Calculated properties

Within r2SCAN+rVV10, the reaction O-H* + Si2H6 → O-SiH2(SiH3)* + H2 on amorphous HfO2 with 6.7 OH/nm² (1.19 nm² cell) (remark: one patch of a glass that a learned potential made) is found to have a d_Si-O (new bond, product state) of 1.68 Å. HfCl4 adsorbed on a full inhibitor layer of butanethiol (bound by BuSH → C4H9S* + ½ H2; 6.1 per nm²), less one molecule per cell, on clean W(110) (1.48 nm² cell, gas at 10 Pa) was studied in transition-state theory on r2SCAN+rVV10 (remark: not checked against measurements; the reference layer relaxed to a lower form; with estimated vibrations), where its log10 of the fractional coverage of physisorbed or chemisorbed intact molecules in equilibrium with the gas at 250 °C, not counting reactions equals -9.2. The reaction [C4H9Si]H* + Ru(EtCp)2 → [C4H9Si]Ru(EtCp)* + EtCpH (Ru(EtCp)2 = bis(ethylcyclopentadienyl)ruthenium) at a full inhibitor layer of butylsilane (bound by SiH3(nBu) → SiC4H10* + H2; 6.3 per nm²) on clean Ru(0001) (1.57 nm² cell) was studied in optB88-vdW//r2SCAN+rVV10 (remark: not checked against measurements; from a constrained structure, not a true saddle; the reference layer relaxed to a lower form), where its apparent barrier (transition state vs. separated reactants) equals 10.34 eV and its E_a from the adsorbed state equals 11.25 eV. Within transition-state theory on optB88-vdW//r2SCAN+rVV10, GaCl3 adsorbed on a full inhibitor layer of (dimethylamino)trimethylsilane (bound by SiMe3(NMe2) + H* → SiC3H9* + C2H7N; 2.8 per nm²), less one molecule per cell, on amorphous SiO2 with 4.1 OH per nm² (1.45 nm² cell) (remark: not checked against measurements; one patch of a glass that a learned potential made; the slab has a lower form; with estimated vibrations) is found to have an Arrhenius activation energy for molecular desorption (250 °C) of 1.08 eV, a 150 °C rate constant for desorption as the intact molecule, as log10(k/s⁻¹) of 5.0, a 250 °C rate constant for desorption as the intact molecule, as log10(k/s⁻¹) of 7.4 and a 350 °C rate constant for desorption as the intact molecule, as log10(k/s⁻¹) of 9.1. Within optB88-vdW//r2SCAN+rVV10, Mo(CO)6 adsorbed on a full inhibitor layer of methanethiol (bound by MeSH → CH3S* + ½ H2; 6.2 per nm²), less one molecule per cell, on bare TiN(100) slab (1.78 nm² cell) (remark: not checked against measurements) is found to have an adsorption energy of the intact molecule, negative when bound of -0.49 eV. Bis(ethylcyclopentadienyl)ruthenium adsorbed on a full inhibitor layer of pyridine (bound by pyridine → C5H4N* + H*; 2.0 per nm²) on a-MoO3 surface (4.1 OH nm⁻²) representing the native oxide of molybdenum (1.46 nm² cell) was studied in rev-vdW-DF2//r2SCAN+rVV10 (remark: not checked against measurements; a structure isn't fully relaxed; one patch of a glass that a learned potential made), where its adsorption energy of the intact molecule, negative when bound equals -0.97 eV. Within transition-state theory on r2SCAN+rVV10, the reaction [C6H6N]* + RuCpEt(CO)2 → Et* + [C6H6N]Ru(C5H5)(CO)2 (RuCpEt(CO)2 = dicarbonyl(cyclopentadienyl)(ethyl)ruthenium) at a full inhibitor layer of aniline (bound by aniline → C6H6N* + ½ H2; 5.4 per nm²) on bare Cu(111) (1.48 nm² cell, gas at 10 Pa) (remark: not checked against measurements; a surface atom is drawn up, over an unknown barrier; an inhibitor lifts off the surface, over an unknown barrier; from a constrained structure, not a true saddle; with estimated vibrations) is found to have a log10 of the frequency factor for reaction of the adsorbed molecule in s⁻¹ at 250 °C of 12.2 and a log10(k/s⁻¹) from the adsorbed state at 250 °C of -23.2. Within transition-state theory on rev-vdW-DF2//r2SCAN+rVV10, the reaction [C2H5S2]* + Ru(tmm)(CO)3 → [C2H5S2]Ru(tmm)(CO)2* + CO (Ru(tmm)(CO)3 = tricarbonyl(trimethylenemethane)ruthenium) at a full inhibitor layer of 1,2-ethanedithiol (bound by ethanedithiol + NH2* → C2H5S2* + NH3; 3.4 per nm²), less one molecule per cell, on amorphous Si3N4 with 4.3 NH2 and 4.3 NH per nm² (1.16 nm² cell, gas at 10 Pa) (remark: not checked against measurements; an unconfirmed saddle; its edge-sharing tetrahedra may be unusually reactive; one patch of a glass that a learned potential made; the reference layer relaxed to a lower form; the slab has a lower form; with estimated vibrations) is found to have a log10(k_−1/s⁻¹) for the reverse step at 250 °C of 4.9 and a log10 of the reaction probability at 250 °C of -16.3. The reaction O-H* + Ru(EtCp)2 → O-Ru(EtCp)* + EtCpH (Ru(EtCp)2 = bis(ethylcyclopentadienyl)ruthenium) at a full inhibitor layer of butanethiol (bound by BuSH + OH* → C4H9S* + H2O; 5.8 per nm²) on hexagonal-phase La2O3(0001) hydroxylated to 10.0 OH groups/nm² (1.20 nm² cell, gas at 10 Pa) was studied in transition-state theory on r2SCAN+rVV10 (remark: not checked against measurements; crowded by its periodic images; from a constrained structure, not a true saddle; the final products' energy is unknown; the slab has a lower form; the surface has many forms, and lower ones may exist; with estimated vibrations), where its log10 of the site-normalised net rate (s⁻¹) at 150 °C, parallel reactions not considered equals -144.5, its log10 of the site-normalised net rate (s⁻¹) at 250 °C, parallel reactions not considered equals -117.2 and its log10 of the site-normalised net rate (s⁻¹) at 350 °C, parallel reactions not considered equals -98.6. The reaction MoCl5 → MoCl4* + Cl* at a full inhibitor layer of phenylphosphonic acid (bound by PhPO3H2 + OH* → PC6H6O3* + H2O; 3.6 per nm²), less one molecule per cell, on amorphous Al2O3 with 7.2 OH per nm² (1.11 nm² cell, gas at 10 Pa) was studied in transition-state theory on optB88-vdW//r2SCAN+rVV10 (remark: not checked against measurements; an unconfirmed saddle; one patch of a glass that a learned potential made; the reference layer relaxed to a lower form; the slab has a lower form; with estimated vibrations), where its log10(k/s⁻¹) from the adsorbed state at 400 °C equals -3.2. Within transition-state theory on r2SCAN+rVV10, the reaction O-[C5H13O2Si]* + MoCl5 → O-MoCl4* + [C5H13O2Si]Cl at a full inhibitor layer of trimethoxy(propyl)silane (bound by Si(nPr)(OMe)3 + H* → SiC5H13O2* + CH4O; 2.0 per nm²), less one molecule per cell, on native oxide of tungsten, modeled as amorphous WO3 with 4.1 OH per nm² (1.46 nm² cell, gas at 10 Pa) (remark: not checked against measurements; an unconfirmed saddle; one patch of a glass that a learned potential made; with estimated vibrations) is found to have a log10 of the frequency factor for reaction of the adsorbed molecule in s⁻¹ at 400 °C of 13.2 and a log10(k/s⁻¹) from the adsorbed state at 400 °C of 2.0. The reaction O-H* + Ru(dmbd)(CO)3 → O-Ru(CO)3(dmbd·H)* (Ru(dmbd)(CO)3 = tricarbonyl(2,3-dimethylbutadiene)ruthenium) on 4H-SiC(0001) surface with one OH group bonded to each topmost Si (0.98 nm² cell) was studied in rev-vdW-DF2//r2SCAN+rVV10 (remark: not checked against measurements; on the hexagonally stacked one of this polytype's two terraces), where its E(adsorbed products) − E(separated reactants) equals 0.96 eV. An inhibitor layer of 3-hexyne (bound by hexyne → C6H9* + ½ H2) on clean c-TaN(100), distorted (1.54 nm² cell) was studied in optB88-vdW//r2SCAN+rVV10 (remark: r2SCAN+rVV10 missed its lab check on layers' densities and losses; its electronic state is in doubt), where its incremental reaction energy per molecule from 0 to 0.6 molecules per nm² equals -2.19 eV. Within transition-state theory on rev-vdW-DF2//r2SCAN+rVV10, the reaction Mo(MeCp)(CO)(NO)* + H2 → Mo(MeCp)(CO)(NO)(H2) (which leaves the surface) on AlN(0001), with NH2 on three in four of the top Al atoms and NH3 on the rest, carrying the product of Mo(MeCp)(CO)2(NO) → Mo(MeCp)(CO)(NO)* + CO (1.00 nm² cell, gas at 10 Pa) (remark: not checked against measurements; the polar slab has an unscreened field) is found to have a log10 of the site-normalised net rate (s⁻¹) at 150 °C, parallel reactions not considered of -6.0, a log10 of the site-normalised net rate (s⁻¹) at 250 °C, parallel reactions not considered of -4.2, a log10 of the site-normalised net rate (s⁻¹) at 350 °C, parallel reactions not considered of -2.9 and a log10 of the site-normalised net rate (s⁻¹) at 450 °C, parallel reactions not considered of -2.0. Within rev-vdW-DF2//r2SCAN+rVV10, the reaction Mo(cht)(CO)2* + H2 → Mo(cht)(CO)(H2)* + CO on amorphous Ta2O5 with 4.7 OH per nm², carrying the product of Mo(cht)(CO)3 → Mo(cht)(CO)2* + CO (1.27 nm² cell) (remark: not checked against measurements; one patch of a glass that a learned potential made; the ligand could probably leave far faster unaided; the slab has a lower form) is found to have an E_a from the adsorbed state of 1.87 eV and an apparent barrier (transition state vs. separated reactants) of 1.77 eV.